Computed values

## TiCuSi (Pnma)
r2SCAN results
ρ: 5.68 g/cm³
signed distance to the hull of all other phases (positive above): -39 meV/atom
E_coh per atom: 4.99 eV per atom
DOS at E_F: 0.56 per eV per atom

## AgPdO2 (P2/m, monoclinic)
r2SCAN+rVV10 results
ρ: 7.85 g/cm³
signed distance to the hull of all other phases (positive above): -17 meV/atom
E_coh per atom: 3.78 eV per atom

## Li3FeO3 (Pnma)
r2SCAN results
ρ: 3.00 g/cm³
signed distance to the hull of all other phases (positive above): 21 meV/atom
E_coh per atom: 4.50 eV per atom

## VCoSb (F-43m)
r2SCAN results
ρ: 7.84 g/cm³
signed distance to the hull of all other phases (positive above): 53 meV/atom
E_coh per atom: 4.16 eV per atom
DOS at E_F: 0.96 per eV per atom

## CaMg3(CO3)4 (R32, rhombohedral)
r2SCAN+rVV10 results
ρ: 2.92 g/cm³
signed distance to the hull of all other phases (positive above): 6 meV/atom
E_coh per atom: 5.94 eV per atom
measured: density 2.88 g/cm³ (huntite, 299 K, X-ray)

## ScZr2N (Cmmm, orthorhombic)
PBEsol results
ρ: 5.66 g/cm³
signed distance to the hull of all other phases (positive above): 78 meV/atom
DOS at E_F: 0.70 per eV per atom

## V6SnSi (Pm-3, cubic)
PBEsol results
ρ: 6.88 g/cm³
signed distance to the hull of all other phases (positive above): 23 meV/atom
DOS at E_F: 1.62 per eV per atom

## Eu2CoRu3Ge4 (P-4m2)
r2SCAN results
ρ: 8.82 g/cm³
signed distance to the hull of all other phases (positive above): 10 meV/atom
E_coh per atom: 4.90 eV per atom
DOS at E_F: 0.81 per eV per atom

## β-Zr2N2S
r2SCAN+rVV10 results
ρ: 5.56 g/cm³
signed distance to the hull of all other phases (positive above): -187 meV/atom
E_coh per atom: 6.97 eV per atom

## Cu2MnSiTe4 (I-42m, tetragonal)
r2SCAN results
ρ: 5.49 g/cm³
signed distance to the hull of all other phases (positive above): 21 meV/atom
E_coh per atom: 3.33 eV per atom

## PH4Br (phosphonium bromide) (P4/nmm, tetragonal)
r2SCAN+rVV10 results
ρ: 2.50 g/cm³
signed distance to the hull of all other phases (positive above): -123 meV/atom
E_coh per atom: 2.62 eV per atom
measured: density 2.38 g/cm³

## Ag2GaBSe4 (I-4, tetragonal)
r2SCAN+rVV10 results
ρ: 5.88 g/cm³
signed distance to the hull of all other phases (positive above): 24 meV/atom
E_coh per atom: 3.63 eV per atom